Simulation summary

We ran DFT-HSE06 on an O atom (bonded to 1 Si at 1.57 Å and 1 Al at 1.71 Å with an angle of 153°; 0.4 Å into the amorphous Al2O3 from the SiO2/Al2O3 interface nearest the channel's upper face) in a stack of Al$_{2}$O$_{3}$/SiO$_{2}$/Si(001) (remark: one small model of the interface) and found that its intrinsic-atomic-orbital (IAO) charge of O (ground state) is -0.92 e. When an O atom (bonded to 2 Si at 1.63 to 1.65 Å with an angle of 153°; 3.2 Å from the defect's centre; 0.9 Å into the amorphous SiO2 from the interface) at an N dangling bond (backed by two Si) with Se in place of the N (charge 0; 2.1 Å into the amorphous SiO2 from the interface) in a stack of nitrided SiO$_{2}$ on (001) silicon is calculated with DFT-HSE06 (remark: one small model of the interface), the intrinsic-atomic-orbital (IAO) charge of O (ground state) is -0.89 e.